Crystal	Symmetry	Case	Functional	Remark	Result
wurtzite AlN	-	vacancy–beryllium complex (V_N–Be_Al)	HSE06	-	E_b (p-type limit, E_F = E_v, positive means attraction) 2.03 eV; E_b (E_F = E_v + E_g/2, positive means attraction) 1.46 eV; E_b (n-type limit, E_F = E_c, positive means attraction) -0.43 eV; E_b (neutral defects, positive means attraction) 4.69 eV
monoclinic HfO₂	P2₁/c	strontium–fluorine complex (Sr_Hf–F_O)	HSE06	-	E_b (E_F = E_v + E_g/2, positive means attraction) 1.01 eV; E_b (n-type limit, E_F = E_c, positive means attraction) 0.81 eV
corundum (Al₂O₃)	-	fluorine–carbon complex (F_O–C_Al)	HSE06	C_Al–F_O(-4) can rearrange into a lower defect; C_Al–F_O(-4) has rearranged away from the named sites; C_Al–F_O(-4) may not be converged; C_Al–F_O can rearrange into a lower defect; the host may rearrange around C_Al(-3)	E_b (n-type limit, E_F = E_c, positive means attraction) 5.60 eV
zinc-blende SiGe	-	hydrogen–fluorine complex (Hᵢ–Fᵢ), an ordered alloy	HSE06	F_i can rearrange into a lower defect	E_b (E_F = E_v + E_g/2, positive means attraction) 1.10 eV; E_b (n-type limit, E_F = E_c, positive means attraction) 0.01 eV; E_b (neutral defects, positive means attraction) 2.01 eV
β-Si3N4	P63/m	P on Si's site next to Si on N's site	HSE06	P_Si–Si_N(+2) can rearrange into a lower defect; the host may rearrange around P_Si–Si_N(+2); P_Si–Si_N can rearrange into a lower defect	E_b (P_Si¹⁺ + Si_N¹⁺ -> (P_Si–Si_N)²⁺, positive means attraction) 0.38 eV
zinc-blende GaAs	F-43m	B on Ga's site next to Ga on As's site	HSE06	B_Ga–Ga_As(-2) can rearrange into a lower defect; B_Ga–Ga_As can rearrange into a lower defect	E_b (n-type limit, E_F = E_c, positive means attraction) 0.40 eV
zinc-blende InP	-	vacancy–carbon complex (V_P–C_P)	HSE06	-	E_b (C_P¹⁻ + V_P³⁺ -> (C_P–V_P)²⁺, positive means attraction) 0.91 eV; E_b (C_P¹⁻ + V_P¹⁺ -> (C_P–V_P)⁰, positive means attraction) 0.47 eV
monoclinic ZrO₂	P2₁/c	magnesium–germanium complex (Mg_Zr–Ge_Zr)	HSE06	the host may rearrange around Ge_Zr–Mg_Zr(0); the host may rearrange around Mg_Zr(+2)	E_b (Fermi level at the host's own trapped hole's level, positive means attraction) -0.24 eV
bixbyite In₂O₃	-	zinc–tungsten complex (Zn_In–W_In)	r2SCAN	-	E_b (W_In³⁺ + Zn_In¹⁻ -> (W_In–Zn_In)²⁺, positive means attraction) 1.46 eV
monoclinic ZnGaInO₄	P2/m	hydrogen–vacancy complex (Hᵢ–V_Zn), an ordered alloy	HSE06	the host may rearrange around v_Zn–H_i(+2); a lower state of v_Zn–H_i(+2) may be missing; the host may rearrange around v_Zn(+1); a lower state of v_Zn(+1) may be missing	E_b (p-type limit, E_F = E_v, positive means attraction) 0.71 eV
hafnon (HfSiO₄)	-	silicon–aluminum complex (Si_Hf–Al_Si)	PBE0	Al_Si–Si_Hf can rearrange into a lower defect; the host may rearrange around Al_Si–Si_Hf(+2); the host may rearrange around Si_Hf(+2)	E_b (Al_Si⁰ + Si_Hf²⁺ -> (Al_Si–Si_Hf)²⁺, positive means attraction) 0.78 eV
diamond cubic Si	Fd3̄m	copper–aluminum complex (Cuᵢ–Al_Si)	HSE06	-	E_b (p-type limit, E_F = E_v, positive means attraction) 0.61 eV; E_b (E_F = E_v + E_g/2, positive means attraction) 0.61 eV; E_b (n-type limit, E_F = E_c, positive means attraction) 0.50 eV; E_b (neutral defects, positive means attraction) 1.64 eV
monoclinic ZrHfO₄	Pc	gallium–aluminum complex (Ga_Hf–Al_Hf), an ordered alloy	HSE06	the host may rearrange around Al_Hf–Ga_Hf(0)	E_b (neutral defects, positive means attraction) 1.69 eV
wurtzite BeO	-	hydrogen–hydrogen complex (Hᵢ–Hᵢ)	HSE06	-	E_b (Hᵢ¹⁺ + Hᵢ¹⁺ -> (Hᵢ–Hᵢ)²⁺, positive means attraction) -0.53 eV; E_b (Hᵢ¹⁻ + Hᵢ¹⁺ -> (Hᵢ–Hᵢ)⁰, positive means attraction) 2.51 eV; E_b (Hᵢ¹⁻ + Hᵢ¹⁻ -> (Hᵢ–Hᵢ)²⁻, positive means attraction) -0.30 eV
cubic Y2O3	Ia-3	Al on Y's site next to Ca on Y's site	PBE0	the host may rearrange around Al_Y–Ca_Y(+1)	E_b (Al_Y²⁺ + Ca_Y¹⁻ -> (Al_Y–Ca_Y)¹⁺, positive means attraction) 0.83 eV
CuAu-I ordered GaInAs₂	P4̄m2	hydrogen–beryllium complex (Hᵢ–Be_Ga), an ordered alloy	HSE06	-	E_b (Be_Ga¹⁻ + Hᵢ¹⁺ -> (Be_Ga–Hᵢ)⁰, positive means attraction) 0.64 eV